Calculated properties

L12 MgPt₃(221) surface | r2SCAN | surface energy 1.80 J/m2
CdZn₃Sn₄N₈(112) surface [P4̄] | r²SCAN+rVV10 (remark: may be polar) | surface energy 2.12 J/m2